Computed values

At the GGA-PBEsol level, the (101) tetragonal HfPd<sub>4</sub>Zn<sub>5</sub> surface [No. 123] (6.0 Å film) shows a mean density of states in a window of roughly ±0.2 eV centred on E<sub>F</sub> of 0.548 states/eV per atom. At the r²SCAN level, the (100) orthorhombic Mg<sub>2</sub>SSe surface [No. 59] (5.6 Å film) shows an ionization potential of 4.83 eV.